| compound | symmetry | case | method | remark | result |
|---|---|---|---|---|---|
| InAl4Sb5 | I-4 | - | HSE06 | - | calculated energy gap 1.7 eV |
| K4Cu4SeS3 | Imm2 | - | PBEsol | - | lowest zone-center optical phonon frequency (negative if imaginary) 58.24 cm⁻¹ |
| CoNi2Cu | P4/mmm | - | SCAN | - | total magnetic moment per atom 0.8 μ_B/atom |
| rock salt CrC | - | - | mBEEF | - | total magnetic moment per atom 1.0 μ_B/atom |
| 2H-NbS2 | P63/mmc | +2.4% biaxial strain in the (0001) plane | LDA | - | V/N 18 A^3/atom |
| CdGe2O2Br2 | C2/m | - | HLE17 | - | direction-averaged hole mass m_h (harmonic mean) 1.866 m_e |
| IrCo2GeSi2 | P4mm | - | PET-OMat-S (machine-learned potential) | - | V/N 13 A^3/atom |
| CdZnAl4O8 | R3m | - | HSE06 | - | calculated minimum direct band gap 4.228 eV |
| YMoPb | P4/nmm | - | SevenNet-l3i5 (machine-learned potential) | doubtful: it relaxed to a cell whose proportions differ from the given one's by over 8% | E_f 0.1 eV/atom |
| MgZn4Se5 | I-4 | - | PBEsol | - | elastic Debye temperature θ_D 263.4 K |
| PS | C2/c | - | vdW-DF-C09 | - | lowest zone-center optical phonon frequency (negative if imaginary) -32.78 cm⁻¹ |
| Cd5ZnTe4Se2 | Cm | - | PBEsol | - | K_0 45 GPa |
| MgCd2ZnTe4 | R3m | - | r2SCAN+SOC | - | V/N 33 A^3/atom |
| CuAgAl10 | C2/m | - | MACE-MPA-0 (machine-learned potential) | - | K_0 87 GPa |
| GaSbO4 | C2/m | on the lattice of ScSbO4 | PBEsol | doubtful | low-frequency dielectric constant 16 |
| La2YFe3Si6 | C2/m | +2.25% shear strain between [100] and [010] | PBEsol | - | density of states N(E) averaged over approximately E_F ± 0.4 eV 0.737 states/eV per atom; strain energy per atom 1.891 meV atom⁻¹; σ_shear 1.562 GPa |
| CdZnSn2As4 | I-4 | at 4.5 GPa | PBEsol | - | V/N 25 A^3/atom |
| TaW3 | Immm | - | r2SCAN+SOC | - | density of states N(E) averaged over approximately E_F ± 0.2 eV 0.333 states/eV per atom; mean carrier speed at the Fermi energy 7.544 10⁵ m/s |
| NiPd2Zn | Fm-3m | on the lattice of NiAu2Zn | PBEsol | - | total magnetic moment per atom 0.2 μ_B/atom |
| CsGaH2 | Cmcm | - | HSE06 | - | calculated energy gap 1.6 eV |
| SnSSe | I212121 | on the lattice of GeSSe | r²SCAN | - | average nearest-neighbor distance ⟨d_NN⟩ 2.435 Å; average of the 4 shortest interatomic distances from the Sn site 2.453 Å |
| La6MnZnN2 | I4/mmm | - | MACE-MPA-0 (machine-learned potential) | - | K_0 52 GPa |
| Nb3SnS8 | P-3m1 | - | MACE-MPA-0 (machine-learned potential) | doubtful: it includes the strain energy of another functional's geometry | E_f -0.7 eV/atom |
| InGa3BP5 | R3m | - | LDA | doubtful: the gap is so narrow that the bands may be inverted | average electron effective mass 0.22 m_e |